Calculated properties

- the gas-phase protolysis WBr3I2 + HI → WBr2I3 + HBr: PW6B95-D3(BJ)//ωB97X-D3(BJ) (remark: the same calculation in ωB97M-V missed its lab check on transition metals' reaction enthalpies; strong spin-orbit coupling is left out) ΔH$_r$(T = 298 K) 3.8 kJ/mol
- gas-phase protolysis Pt(CH3)2(cod) + (CH3)2NNH2 → Pt(CH3N(CH3)NH)(CH3)(cod) + CH4, cod: 1,5-cyclooctadiene: r2SCAN-D4//ωB97X-D3(BJ) (remark: the same calculation in ωB97M-V missed its lab check on transition metals' reaction enthalpies) ΔH$_r$(T = 298 K) -49.3 kJ/mol
- gas-phase insertion reaction of SiCl2 with RuCl4 giving Ru(SiCl3)Cl3: PW6B95-D3(BJ)//ωB97X-D3(BJ) (remark: the same calculation in ωB97M-V missed its lab check on transition metals' reaction enthalpies; a ground state's spin is unsure) ΔH$_r$(T = 298 K) -274.4 kJ/mol
- oxidative addition RhCl3(g) + SiHCl3(g) → RhH(SiCl3)Cl3(g): PW6B95-D3(BJ)//ωB97X-D3(BJ) (remark: the same calculation in ωB97M-V missed its lab check on transition metals' reaction enthalpies; a ground state's spin is unsure; a species has a lower, rearranged form; the bond is only partly broken in the product) ΔH$_r$(T = 298 K) -56.6 kJ/mol
- ligand-exchange pathway from Ti(CH$_3$)Cl$_3$ + SiH$_2$I$_2$ to TiCl$_3$I + SiH$_2$ICH$_3$ in the gas phase: PBE0-D3(BJ)//ωB97X-D3(BJ) (remark: not checked against measurements) ΔH$_r$(T = 298 K) -75.0 kJ/mol
- oxidative addition RhCl3(g) + Si2H6(g) → Rh(SiH3)2Cl3(g): CCSD(T)//ωB97X-D3(BJ) (remark: the same calculation in ωB97M-V missed its lab check on transition metals' reaction enthalpies; a ground state's spin is unsure; a species has a lower, rearranged form; an atom bridges the metal and another atom in the product; a species is a high-lying triplet, not what would really form) ΔH$_r$(T = 298 K) -113.6 kJ/mol
- gas-phase insertion reaction of SiF2 with RuCl4 giving Ru(SiClF2)Cl3: PW6B95-D3(BJ)//ωB97X-D3(BJ) (remark: the same calculation in ωB97M-V missed its lab check on transition metals' reaction enthalpies; a ground state's spin is unsure) ΔH$_r$(T = 298 K) -268.0 kJ/mol
- the gas-phase ligand exchange BCl2CH2CH3 + Zn(C2H5)2 → BCl(CH2CH3)2 + Zn(C2H5)Cl: ωB97M-V//ωB97X-D3(BJ) (remark: not checked against measurements) ΔH$_r$(T = 298 K) -94.8 kJ/mol, molar Gibbs energy change on reaction at 100 °C and a pressure of 1 bar -91.0 kJ/mol, molar Gibbs energy change on reaction at 200 °C and a pressure of 1 bar -90.0 kJ/mol, molar Gibbs energy change on reaction at 300 °C and a pressure of 1 bar -89.0 kJ/mol, molar Gibbs energy change on reaction at 400 °C and a pressure of 1 bar -88.0 kJ/mol
- ligand exchange Ti(N(CH$_3$)$_2$)4 + SiH$_2$Cl$_2$ → TiH(N(CH$_3$)$_2$)3 + SiHCl$_2$N(CH$_3$)$_2$ in the gas phase: ωB97M-V//ωB97X-D3(BJ) (remark: not checked against measurements) ΔH$_r$(T = 298 K) 12.6 kJ/mol, molar Gibbs energy change on reaction at 100 °C and a pressure of 1 bar 8.7 kJ/mol, molar Gibbs energy change on reaction at 200 °C and a pressure of 1 bar 7.0 kJ/mol, molar Gibbs energy change on reaction at 300 °C and a pressure of 1 bar 5.2 kJ/mol, molar Gibbs energy change on reaction at 400 °C and a pressure of 1 bar 3.3 kJ/mol
- the gas-phase ligand exchange MoH(O)2Cl + SiH4 → MoH2(O)2 + SiH3Cl: CCSD(T)//ωB97X-D3(BJ) (remark: not checked against measurements) ΔH$_r$(T = 298 K) 69.3 kJ/mol
- gas-phase ligand exchange Rh(EtCp)(CO)2 + AlCl3 → RhCl(CO)2 + Al(EtCp)Cl2: PW6B95-D3(BJ)//ωB97X-D3(BJ) (remark: not checked against measurements) ΔH$_r$(T = 298 K) 136.2 kJ/mol
- ligand-exchange pathway from HfF$_4$ + SiCl(CH$_3$)$_3$ to HfClF$_3$ + SiF(CH$_3$)$_3$ in the gas phase: CCSD(T)//ωB97X-D3(BJ) (remark: not checked against measurements) ΔH$_r$(T = 298 K) -20.5 kJ/mol
- protonolysis reaction Ni(CH$_2$CHCH$_2$)$_2$(g) + HBr(g) → Ni(CH$_2$CHCH$_2$)Br(g) + CH$_3$CHCH$_2$(g): CCSD(T)//ωB97X-D3(BJ) (remark: the same calculation in ωB97M-V missed its lab check on transition metals' reaction enthalpies; a large T1 diagnostic) ΔH$_r$(T = 298 K) -37.7 kJ/mol
- gas-phase ligand-exchange reaction ReF$_6$ + SiH$_3$N(CH$_3$)$_2$ → Re(N(CH$_3$)$_2$)F$_5$ + SiH$_3$F: PW6B95-D3(BJ)//ωB97X-D3(BJ) (remark: not checked against measurements; strong spin-orbit coupling is left out) ΔH$_r$(T = 298 K) -164.3 kJ/mol
- ligand-exchange pathway from TiH$_3$Cl + BH$_3$ to TiH$_4$ + BH$_2$Cl in the gas phase: r2SCAN-D4//ωB97X-D3(BJ) (remark: not checked against measurements) ΔH$_r$(T = 298 K) 121.1 kJ/mol
- the gas-phase abstraction B(CH3)3 + O → B(CH2)(CH3)2 + OH: PBE0-D3(BJ)//ωB97X-D3(BJ) ΔH$_r$(T = 298 K) -33.2 kJ/mol
- protonolysis reaction W(CH$_3$O)Cl$_5$(g) + CH$_3$OH(g) → W(CH$_3$O)$_2$Cl$_4$(g) + HCl(g): PBE0-D3(BJ)//ωB97X-D3(BJ) (remark: the same calculation in ωB97M-V missed its lab check on transition metals' reaction enthalpies) ΔH$_r$(T = 298 K) -54.5 kJ/mol
- protonolysis reaction GaH(C$_2$H$_5$)$_2$(g) + H$_2$(g) → GaH$_2$(C$_2$H$_5$)(g) + C$_2$H$_6$(g): PW6B95-D3(BJ)//ωB97X-D3(BJ) ΔH$_r$(T = 298 K) -32.5 kJ/mol
- gas-phase ligand exchange MnCp2 + Al(CH3)3 → Mn(CH3)Cp + Al(CH3)2Cp: ωB97M-V//ωB97X-D3(BJ) (remark: not checked against measurements; a ground state's spin is unsure) ΔH$_r$(T = 298 K) 59.6 kJ/mol, molar Gibbs energy change on reaction at 100 °C and a pressure of 1 bar 58.1 kJ/mol, molar Gibbs energy change on reaction at 200 °C and a pressure of 1 bar 57.3 kJ/mol, molar Gibbs energy change on reaction at 300 °C and a pressure of 1 bar 56.5 kJ/mol, molar Gibbs energy change on reaction at 400 °C and a pressure of 1 bar 55.7 kJ/mol
- ligand-exchange pathway from HfH$_2$(CH$_3$O)$_2$ + BH$_3$ to HfH$_3$(CH$_3$O) + BH$_2$OCH$_3$ in the gas phase: CCSD(T)//ωB97X-D3(BJ) (remark: not checked against measurements) ΔH$_r$(T = 298 K) 57.7 kJ/mol
- ligand-exchange pathway from WOCl$_4$ + Ga(CH$_3$)$_3$ to WO(CH$_3$)Cl$_3$ + Ga(CH$_3$)$_2$Cl in the gas phase: r2SCAN-D4//ωB97X-D3(BJ) (remark: not checked against measurements) ΔH$_r$(T = 298 K) -43.2 kJ/mol
- ligand-exchange pathway from ScH$_2$Br + BH$_3$ to ScH$_3$ + BH$_2$Br in the gas phase: ωB97M-V//ωB97X-D3(BJ) (remark: not checked against measurements) ΔH$_r$(T = 298 K) 139.7 kJ/mol, molar Gibbs energy change on reaction at 100 °C and a pressure of 1 bar 140.0 kJ/mol, molar Gibbs energy change on reaction at 200 °C and a pressure of 1 bar 140.1 kJ/mol, molar Gibbs energy change on reaction at 300 °C and a pressure of 1 bar 140.2 kJ/mol, molar Gibbs energy change on reaction at 400 °C and a pressure of 1 bar 140.2 kJ/mol
- formation of Sc(SiHBrCl)Br$_2$ from ScBr$_3$ and SiHCl via gas-phase insertion: PBE0-D3(BJ)//ωB97X-D3(BJ) (remark: the same calculation in ωB97M-V missed its lab check on transition metals' reaction enthalpies; a species has a lower isomer; the bond is only partly broken in the product) ΔH$_r$(T = 298 K) -150.2 kJ/mol
- protonolysis reaction HfI$_4$(g) + PH$_3$(g) → Hf(PH$_2$)I$_3$(g) + HI(g): r2SCAN-D4//ωB97X-D3(BJ) (remark: the same calculation in ωB97M-V missed its lab check on transition metals' reaction enthalpies) ΔH$_r$(T = 298 K) 127.5 kJ/mol